First-principles data

At the DFT-PBEsol level, beta1-ZnPd (ε_[100] = +1%, uniaxial) shows a min. optical phonon freq. at Γ (imag. as negative) of 180.2 1/cm.
At the optB86b-vdW level, nickel(II) sulfide (R3m) (with the lattice vectors of NiSe) shows a DOS within ~0.2 eV of EF of 0.662 states/eV per atom.
According to DFT (LDA), LaYCuS4 (I4mm) (at 20 GPa) has a DOS within ~0.2 eV of EF of 0.187 states/eV per atom.
According to PET-OMat-S (machine-learned potential), Ga3In4P6As (Cm) (under +1.12% shear between [010] and [100]) has a strain energy of 0.430 meV/atom and a σ_shear of 0.509 GPa.